platinum monoboride (PtB) [#164], (11-20) surface, 9.2 Å thick film; HISS+SOC; electronic DOS in a window of about ±0.2 eV centered on the Fermi energy 0.169 states/eV per atom
Ni3Cu2Al5 [Cmmm], (100) surface, 6.1 Å film; r2SCAN meta-GGA; work function 4.75 eV
Y4RuCu2Zn [R-3m], Cd substituting for Cu, 1 in 8; HISS; electronic DOS in a window of about ±0.4 eV centered on the Fermi energy 0.512 states/eV per atom
Sc6SiS5 [#12], germanium substitutional on silicon, 1 out of 4; MACE-MPA-0 (machine-learned potential); substitution energy E_sub -0.21 eV